{"formula": "cubic GaP", "case": "(Si(Ga) + Si(Ga)) complex, charge +1, spin 1/2, about C2v symmetry, nucleus: Ga with 4 P at 2.36 to 2.37 Å, 6.69 Å from the atom with the most spin, mean of 2 alike", "xc": "PBEsol on HSE06 geometries", "integrated spin magnetization in the atom's Voronoi volume [electrons]": 0.001}
{"formula": "monoclinic ZrO2", "case": "(Ta(Zr) + Sr(Zr)) complex, charge 0, spin 1/2, about C1 symmetry, nucleus: Ta with 7 O at 1.86 to 2.26 Å, part of the defect, 3.92 Å from the atom with the most spin", "xc": "hybrid DFT (HSE06)", "remark": "this charge is never the stable one", "integrated spin magnetization in the atom's Voronoi volume [electrons]": 0.000}